1. NbO7ScTi2 (Cmcm), on the lattice of Lu2ScNbO7: hybrid DFT (HSE06) highest spin magnetic moment among all atomic sites 0.875 μ_B